Calculated properties

Task: estimate the HSE06 hybrid DFT result for Ta2MoPd (Fm-3m) (remark: doubtful: it includes the strain energy of another functional's geometry).
Answer: formation energy from the elements -0.2 eV atom⁻¹

Experimentally, NiSi2 (Fm-3m) has a formation enthalpy of -94.2 kJ/mol (298 K).
Q: What does DFT (PBEsol) give for the nickel silicide NiSi2 (Cmce)?
A: The formation energy from the elements is -0.4 eV atom⁻¹.